Computed values

crystal & system & functional & Co-C distance to the leaving ligand in the reactant [Å] & total Wiberg-Mayer bond order to the leaving ligand & relaxed force constant of the bond that breaks [N/m] & Bader charge on the leaving ligand in the reactant [e] & electronic dissociation energy to unrelaxed fragments [kJ/mol] \\
\hline
gas-phase reaction Co(CO)2(NO)(NCMe) → Co(CO)(NO)(NCMe) + CO & NCMe: acetonitrile & PBE0-D3(BJ) & 1.802 & 0.73 & 228 & -0.19 & 164 \\
gas-phase reaction Co(C2Me2)(CO)2(NO) → Co(C2Me2)(CO)(NO) + CO & C2Me2: 2-butyne & PBE0-D3(BJ) & 1.782 & 0.74 & 245 & -0.18 & 174 \\